According to r2SCAN+rVV10//rev-vdW-DF2, the decomposition of surface-bound CH2CHCHCH2 to surface-bound CH2CHCHCH and hydrogen adatom on Rh(100) (remark: the same calculation in rev-vdW-DF2 missed its lab check) has an activation barrier relative to the adsorbed reactant of 0.48 eV and a transition-state energy relative to the gas-phase reactant of -2.64 eV.
At the r2SCAN+rVV10//rev-vdW-DF2 level, the reaction CH3CH(CH3)OH* → CH3C(CH3)OH* + H* on Ru(0001) precovered with 1.9 (MeCp) per nm² (1.59 nm² cell) (remark: the same calculation in rev-vdW-DF2 missed its lab check on clean surfaces' barriers) shows an activation barrier relative to the adsorbed reactant of 0.92 eV.
At the RPBE//rev-vdW-DF2 level, the reaction HCOOH* → HCO* + OH* on Ir(111) precovered with 3.9 CO per nm² (1.03 nm² cell) (remark: the reactant is unbound in this method, so this means little) shows an activation barrier relative to the adsorbed reactant of 0.79 eV.
According to r2SCAN+rVV10//rev-vdW-DF2, the surface reaction H2(ads) → 2 H(ads) on Mo(110) with 2.3 preadsorbed EtCp ligands per nm² (surface cell area 1.75 nm²) (remark: the same calculation in rev-vdW-DF2 missed its lab check on clean surfaces' barriers; an adsorbed state may be short-lived; it may split as it lands; the saddle has no imaginary mode on a rigid slab; the saddle is mainly another motion than the bond's breaking) has an activation barrier relative to the adsorbed reactant of 0.00 eV.